Formula	Case	Method	Remark	Result
gaseous MnCp(CO)(N2)	name: carbonyl(cyclopentadienyl)(dinitrogen)manganese	G0W0@ωB97X-D3(BJ)//ωB97X-D3(BJ)	not checked against measurements; a ground state's spin is unsure	IE of occupied level 7, numbered from the top with degenerate levels merged 9.2 eV; IE of occupied level 8, numbered from the top with degenerate levels merged 9.2 eV; IE of occupied level 9, numbered from the top with degenerate levels merged 9.8 eV; IE of occupied level 10, numbered from the top with degenerate levels merged 13.1 eV; IE of occupied level 11, numbered from the top with degenerate levels merged 13.3 eV; IE of occupied level 12, numbered from the top with degenerate levels merged 13.9 eV
gaseous SiMe(NMe2)3	name: tris(dimethylamino)(methyl)silane	G0W0@ωB97X-D3(BJ)//ωB97X-D3(BJ)	-	IE of occupied level 7, numbered from the top with degenerate levels merged 14.9 eV; IE of occupied level 8, numbered from the top with degenerate levels merged 15.4 eV; IE of occupied level 9, numbered from the top with degenerate levels merged 16.2 eV; IE of occupied level 10, numbered from the top with degenerate levels merged 17.1 eV
gaseous Co(allyl)(CO)3	name: (allyl)tricarbonylcobalt	G0W0@ωB97X-D3(BJ)//ωB97X-D3(BJ)	not checked against measurements	IE of occupied level 7, numbered from the top with degenerate levels merged 13.4 eV; IE of occupied level 8, numbered from the top with degenerate levels merged 13.7 eV; IE of occupied level 9, numbered from the top with degenerate levels merged 14.7 eV; IE of occupied level 10, numbered from the top with degenerate levels merged 14.8 eV; IE of occupied level 11, numbered from the top with degenerate levels merged 14.9 eV; IE of occupied level 12, numbered from the top with degenerate levels merged 15.8 eV
gaseous HfCl2(NEtMe)	name: dichloro(ethylmethylamido)hafnium	G0W0@ωB97X-D3(BJ)//ωB97X-D3(BJ)	not checked against measurements	IE of occupied level 7, numbered from the top with degenerate levels merged 12.5 eV; IE of occupied level 8, numbered from the top with degenerate levels merged 13.1 eV; IE of occupied level 9, numbered from the top with degenerate levels merged 13.2 eV; IE of occupied level 10, numbered from the top with degenerate levels merged 13.2 eV; IE of occupied level 11, numbered from the top with degenerate levels merged 14.0 eV; IE of occupied level 12, numbered from the top with degenerate levels merged 15.0 eV
gaseous Mo(C6H6)2	name: bis(benzene)molybdenum	G0W0@ωB97X-D3(BJ)//ωB97X-D3(BJ)	not checked against measurements	IE of occupied level 7, numbered from the top with degenerate levels merged 13.1 eV; IE of occupied level 8, numbered from the top with degenerate levels merged 14.6 eV; IE of occupied level 9, numbered from the top with degenerate levels merged 14.6 eV; IE of occupied level 10, numbered from the top with degenerate levels merged 15.7 eV; IE of occupied level 11, numbered from the top with degenerate levels merged 17.1 eV; IE of occupied level 12, numbered from the top with degenerate levels merged 17.5 eV
gaseous Ta(NtBu)F	name: (tert-butylimido)fluorotantalum	G0W0@ωB97X-D3(BJ)//ωB97X-D3(BJ)	not checked against measurements; spin-contaminated	IE of occupied level 7, numbered from the top with degenerate levels merged 14.9 eV; IE of occupied level 8, numbered from the top with degenerate levels merged 15.0 eV; IE of occupied level 9, numbered from the top with degenerate levels merged 15.3 eV; IE of occupied level 10, numbered from the top with degenerate levels merged 15.3 eV; IE of occupied level 11, numbered from the top with degenerate levels merged 15.6 eV; IE of occupied level 12, numbered from the top with degenerate levels merged 15.9 eV
gaseous HfCl4(PH3)	name: tetrachloro(phosphine)hafnium	G0W0@ωB97X-D3(BJ)//ωB97X-D3(BJ)	not checked against measurements	IE of occupied level 7, numbered from the top with degenerate levels merged 13.1 eV; IE of occupied level 8, numbered from the top with degenerate levels merged 13.2 eV; IE of occupied level 9, numbered from the top with degenerate levels merged 14.1 eV; IE of occupied level 10, numbered from the top with degenerate levels merged 15.3 eV; IE of occupied level 11, numbered from the top with degenerate levels merged 22.4 eV; IE of occupied level 12, numbered from the top with degenerate levels merged 24.4 eV
gaseous HfEt	name: ethylhafnium	G0W0@ωB97X-D3(BJ)//ωB97X-D3(BJ)	not checked against measurements	IE of occupied level 7, numbered from the top with degenerate levels merged 14.6 eV; IE of occupied level 8, numbered from the top with degenerate levels merged 15.2 eV; IE of occupied level 9, numbered from the top with degenerate levels merged 19.8 eV; IE of occupied level 10, numbered from the top with degenerate levels merged 23.7 eV
gaseous PdF(hfac)	name: fluoro(hexafluoroacetylacetonato)palladium	G0W0@ωB97X-D3(BJ)//ωB97X-D3(BJ)	not checked against measurements	IE of occupied level 7, numbered from the top with degenerate levels merged 13.1 eV; IE of occupied level 8, numbered from the top with degenerate levels merged 13.9 eV; IE of occupied level 9, numbered from the top with degenerate levels merged 14.7 eV; IE of occupied level 10, numbered from the top with degenerate levels merged 15.5 eV; IE of occupied level 11, numbered from the top with degenerate levels merged 15.9 eV; IE of occupied level 12, numbered from the top with degenerate levels merged 16.0 eV
gaseous SiMe3(vinyl)	name: vinyltrimethylsilane	G0W0@ωB97X-D3(BJ)//ωB97X-D3(BJ)	-	IE of occupied level 7, numbered from the top with degenerate levels merged 14.7 eV; IE of occupied level 8, numbered from the top with degenerate levels merged 15.2 eV; IE of occupied level 9, numbered from the top with degenerate levels merged 16.2 eV; IE of occupied level 10, numbered from the top with degenerate levels merged 18.9 eV
gaseous W(CO)2(N2)	name: dicarbonyl(dinitrogen)tungsten	G0W0@ωB97X-D3(BJ)//ωB97X-D3(BJ)	not checked against measurements	IE of occupied level 7, numbered from the top with degenerate levels merged 15.1 eV; IE of occupied level 8, numbered from the top with degenerate levels merged 15.8 eV; IE of occupied level 9, numbered from the top with degenerate levels merged 17.5 eV; IE of occupied level 10, numbered from the top with degenerate levels merged 17.8 eV; IE of occupied level 11, numbered from the top with degenerate levels merged 19.6 eV; IE of occupied level 12, numbered from the top with degenerate levels merged 32.9 eV
gaseous YCl3(OMe2)	name: trichloro(dimethyl ether)yttrium	G0W0@ωB97X-D3(BJ)//ωB97X-D3(BJ)	not checked against measurements	IE of occupied level 7, numbered from the top with degenerate levels merged 15.4 eV; IE of occupied level 8, numbered from the top with degenerate levels merged 15.9 eV; IE of occupied level 9, numbered from the top with degenerate levels merged 18.1 eV; IE of occupied level 10, numbered from the top with degenerate levels merged 18.3 eV; IE of occupied level 11, numbered from the top with degenerate levels merged 23.1 eV; IE of occupied level 12, numbered from the top with degenerate levels merged 23.5 eV